Calculated properties

Q: What does MACE-MPA-0 (machine-learned potential) give for RbMoO₃Cl [P2₁/m, monoclinic]?
A: The Hill-averaged shear modulus GH is 7.41 GPa, the Young's modulus (Voigt–Reuss–Hill average) is 20.01 GPa, the isotropic Poisson ratio (VRH) is 0.350, the longitudinal wave speed cL in a polycrystal is 3.256 km/s, the speed of sound (shear waves, polycrystal) is 1.562 km/s and the elastic-constant Debye temperature TD is 180.9 K.